DFT results

compound & space group & system & method & remark & result \\
\hline
bare Co(0001) surface & - & butanal adsorbed, 0.84 nm² cell & r²SCAN+rVV10 & - & change in the cell's dipole moment on adsorption (positive if its positive end points outward) 0.42 e Å; work-function shift on adsorption -0.90 eV; ΔZPE for adsorption 0.02 eV; entropy of adsorption in the harmonic approximation at 250 °C and 1 bar -188 J/(mol K) \\
3C-SiC & F-43m & Be on Si's site, charge -2, no free-carrier scattering, 1e20 defects/cm³ & HSE06 (partly with r²SCAN force constants) + T-matrix and Boltzmann transport & the same calculation in r2SCAN missed its lab check on dopants that give free carriers; the defect's scattering is probably a little low; the change in the bonds probably reaches beyond the atoms calculated & phononic thermal conductivity k$_{ph}$ at 200 K 694 W m-1 K-1; phononic thermal conductivity k$_{ph}$ at 400 K 295 W m-1 K-1; phononic thermal conductivity k$_{ph}$ at 600 K 190 W m-1 K-1 \\
reaction SiBr* + H* → HBr* + Si* on Si-terminated C49-TiSi2(021) (axes a < c < b) & - & - & optB88-vdW//rev-vdW-DF2 & the same calculation in rev-vdW-DF2 missed its lab check & activation energy relative to the separately adsorbed reactants 1.52 eV \\
cubic diamond (C) & - & substitutional Y dopant & r²SCAN with HSE06 band edges & not converged with the cell's size; such peaks were too low in GaN; this method missed its lab check on levels & peak emission energy E$_{em}$ for electron capture at charge 0 (if radiative) 2.48 eV \\
conversion of surface-bound cyclo[CH(O)CH$_{2}$CH$_{2}$CHCHCH] to cyclo[CCHCH(O)CH$_{2}$CH$_{2}$CH] by O adatoms, with OH* as co-product, on W(110) & - & - & rev-vdW-DF2 & - & stretched C-H bond length in the TS geometry (bond breaking) 1.62 Å; H–O distance in the transition state, forming bond 1.25 Å; magnitude of the imaginary vibrational wavenumber at the saddle point, slab kept rigid 1494 1/cm; q$_{Bader}$(ads) at the TS -2.46 e; ΔE$_{ZPE}$‡ for the forward reaction -0.13 eV \\
bare Mo(110) & - & reaction MoCl5 → MoCl4* + Cl* at a full inhibitor layer of pyridine (bound by pyridine → C5H4N* + ½ H2; 4.6 per nm²), less one molecule per cell,, 1.54 nm² cell & rev-vdW-DF2//r²SCAN+rVV10 & not checked against measurements & ΔE, separated reactants → adsorbed products -2.60 eV \\
an O vacancy with added 2 H near the interface of amorphous Al2O3 on bixbyite In2O3(001) & - & 0.1 Å into the amorphous Al2O3 from interface 1 & DFT-r2SCAN & one site in one model; a nearby site is lower; a lower state of another sort isn't counted; a lower structure may be missing; the passivant doesn't stay bonded at the defect; its depth differs with its charge; not checked against measurements & E$_{B}$ (positive = exothermic binding) from 2 atomic H, same charge +2 on both sides of the reaction 5.36 eV \\
OH-terminated amorphous Al$_{2}$O$_{3}$ (7.2 OH nm⁻²) & - & reaction [C6H6N]* + Ru(EtCp)2 → EtCp* + [C6H6N]Ru(EtCp) (Ru(EtCp)2 = bis(ethylcyclopentadienyl)ruthenium) at a full inhibitor layer of aniline (bound by aniline + OH* → C6H6N* + H2O; 4.5 per nm²), 1.11 nm² cell, gas at 10 Pa & transition-state theory on rev-vdW-DF2//r²SCAN+rVV10 & not checked against measurements; a surface atom is drawn up, over an unknown barrier; an inhibitor lifts off the surface, over an unknown barrier; from a constrained structure, not a true saddle; one patch of a glass that a learned potential made; the final products' energy is unknown; the slab has a lower form; with estimated vibrations & log10(net TOF / s⁻¹) at 150 °C, without competing reactions -64.1; log10(net TOF / s⁻¹) at 250 °C, without competing reactions -52.3; log10(net TOF / s⁻¹) at 350 °C, without competing reactions -44.3 \\
Ru(Me-amd)2(CO) adsorbed on Ru(0001) & - & Me-amd: N,N'-dimethylacetamidinate & rev-vdW-DF2 & - & q$_{ads}$ (Bader) -0.77 e; work function change upon adsorption at one adsorbate per 1.59 nm² -0.84 eV; wavenumber of the stiffest harmonic adsorbate mode 3035 1/cm \\
cluster of 6 Ta atoms on freestanding single-layer MoS$_{2}$ with one S vacancy per 16 top-layer S sites & - & - & r²SCAN+rVV10 & this method missed its lab check; reactions weren't searched for, so a lower one may exist & relative energy of the surface-bond-cleaving geometry versus the lowest-lying intact geometry -1.57 eV \\
hydroxylated monoclinic ZrO2(-111), with 4.5 bridging OH per nm² & - & reaction O-Hf(C5H5)(NMe2)2* + H2O → O-Hf(C5H5)(NMe2)(OH)* + HNMe2 (co-reactant's ligand exchange; following O-H* + HfCp(NMe2)3 → O-Hf(C5H5)(NMe2)2* + HNMe2; the grafted Hf is bonded to two O of the surface), 1.33 nm² cell & transition-state theory on r²SCAN+rVV10 & this method missed its lab check on barriers; a higher saddle may lie on the way; the barrier may be largely the molecule's release from another site & log10 r (r in s⁻¹ per free site), from the gas phase at 1 Torr and 300 °C 4.8; log10 r (r in s⁻¹ per free site), from the gas phase at 1 Torr and 400 °C 4.3; log10 of the rate constant in s⁻¹ from the adsorbed state at 100 °C 2.2; log10 of the rate constant in s⁻¹ from the adsorbed state at 200 °C 4.4; log10 of the rate constant in s⁻¹ from the adsorbed state at 300 °C 5.8; log10 of the rate constant in s⁻¹ from the adsorbed state at 400 °C 6.8 \\
amorphous MoO$_{3}$ with an OH density of 4.1 nm⁻², as a model of native Mo oxide & - & reaction Ru(tmm)(CO)3 → Ru(tmm)(CO)2* + CO (Ru(tmm)(CO)3 = tricarbonyl(trimethylenemethane)ruthenium), 1.46 nm² cell & r²SCAN+rVV10 & this method missed its lab check on barriers; a lower path may exist; its electronic state is in doubt; may be too low, as electrons probably enter the slab's coarsely sampled conduction band; one patch of a glass that a learned potential made & reaction barrier from the adsorbed state 1.92 eV; transition-state energy referenced to the reactants at infinite separation 1.15 eV \\
Cu2O(100) with 5.6 bridging OH per nm² (a model of copper's native oxide) & - & reaction C4H9S* → C4H8 + SH* at a full inhibitor layer of butanethiol (bound by BuSH + OH* → C4H9S* + H2O; 5.6 per nm²), 1.43 nm² cell & transition-state theory on optB88-vdW//r²SCAN+rVV10 & r2SCAN+rVV10 missed its lab check on layers' densities and losses & Arrhenius E$_{a}$,fwd at 250 °C 2.39 eV; decadic logarithm of the rate constant for the forward step in s⁻¹ at 250 °C -9.9; log10 of the back-reaction rate constant in s⁻¹ at 250 °C -5.1; Arrhenius activation energy for product desorption into the gas phase at 250 °C 0.53 eV; decadic logarithm of the rate constant for release of the gaseous product from the surface in s⁻¹ at 250 °C 10.7 \\
TaNi2Te3 & P21/m & r2SCAN structure, axes b < a < c & DFT-PBEsol & without dispersion, so weakly bound layers or chains may lie too far apart & Fermi velocity averaged over the Fermi surface 2.97 ×10⁵ m/s \\
reaction TiCp2* → Ti(cyclo[CCHCHCHCH])(Cp)* + H* on N/Ti-terminated TiN(100) & - & - & optB88-vdW//rev-vdW-DF2 & the same calculation in rev-vdW-DF2 missed its lab check & activation energy (E$_{a}$) relative to the adsorbed reactant state 0.77 eV \\
hydroxylated monoclinic HfO2(-111), with 2.3 terminal OH and 2.3 bridging OH per nm² & - & surface Hf atom (bonded to 5 O, and to F of the adsorbate; 2.0 Å below the adsorbate-free surface's top heavy atom) beside reacted NF3 (split into FN (on O) and 2 × F (on Hf)), coverage 0.76 per nm² & r²SCAN ΔSCF on r²SCAN+rVV10 geometries & its lab check passed, but had no case like this; its calibration, in a metal, may not carry over; other products may be lower; less sure for a transition metal in a compound & Hf 4f7/2 XPS binding energy referred to the vacuum level of the surface before adsorption and calibrated to a single measured peak 21.74 eV \\